Calculated properties

According to r2SCAN, the (110) surface of antifluorite K2O (Fm-3m) (11.2 Å film) has an average nearest-neighbor distance of 2.682 Å, a film thickness (nucleus to nucleus) of 9.068 Å and a minimum distance between any two atoms of 2.605 Å. According to PBE, a (100)-oriented MoCrO4 surface (#65) (film thickness 13.0 Å) (remark: not the ground state) has an average nearest-neighbor distance of 1.891 Å, a film thickness (nucleus to nucleus) of 12.55 Å and a minimum distance between any two atoms of 1.796 Å. At the PBEsol level, a (110)-oriented TiNbGe4 surface (#22) (film thickness 8.6 Å) shows an average nearest-neighbor distance of 2.582 Å, a film thickness (nucleus to nucleus) of 7.728 Å and a minimum distance between any two atoms of 2.528 Å. At the PBEsol level, a (0001)-oriented 4H-metallic silver surface (#194) (film thickness 4.7 Å) shows an average nearest-neighbor distance of 2.840 Å, a film thickness (nucleus to nucleus) of 2.314 Å and a minimum distance between any two atoms of 2.840 Å. At the r2SCAN level, a (010)-oriented Mg2CdZn2Te5 surface (#44) (film thickness 6.7 Å) shows an average nearest-neighbor distance of 2.689 Å, a film thickness (nucleus to nucleus) of 4.906 Å and a minimum distance between any two atoms of 2.606 Å. According to r2SCAN, a (001)-oriented rutile germanium(IV) oxide surface (#136) (film thickness 4.3 Å) has an average nearest-neighbor distance of 1.778 Å, a film thickness (nucleus to nucleus) of 3.173 Å and a minimum distance between any two atoms of 1.758 Å. At the r2SCAN level, a (11-20)-oriented AlInO3 surface (#161) (film thickness 7.7 Å) shows an average nearest-neighbor distance of 1.900 Å, a film thickness (nucleus to nucleus) of 6.982 Å and a minimum distance between any two atoms of 1.795 Å. At the PBEsol level, a (11-20)-oriented TiMoN2 surface (#187) (film thickness 3.5 Å) shows an average nearest-neighbor distance of 1.961 Å, a film thickness (nucleus to nucleus) of 2.338 Å and a minimum distance between any two atoms of 1.925 Å. According to PBEsol, a (11-20)-oriented In2Ga2AlAs5 surface (#160) (film thickness 8.3 Å) has an average nearest-neighbor distance of 2.492 Å, a film thickness (nucleus to nucleus) of 7.174 Å and a minimum distance between any two atoms of 2.429 Å. According to PBEsol, the (010) surface of TaWSi4 (Cmmm) (4.0 Å film) has an average nearest-neighbor distance of 2.500 Å, a film thickness (nucleus to nucleus) of 2.454 Å and a minimum distance between any two atoms of 2.454 Å. At the PBE level, a (001)-oriented Co2GaAs surface (#4) (film thickness 9.4 Å) shows an average nearest-neighbor distance of 2.347 Å, a film thickness (nucleus to nucleus) of 7.970 Å and a minimum distance between any two atoms of 2.306 Å. At the PBE level, a (11-20)-oriented barium hexafluorostannate surface (#148) (film thickness 3.8 Å) shows an average nearest-neighbor distance of 2.077 Å, a film thickness (nucleus to nucleus) of 2.681 Å and a minimum distance between any two atoms of 1.994 Å.